First-principles data

r²SCAN+U+rVV10 gives CsCdFe2Cl8 (P-1) a volume of 27 Å³/atom.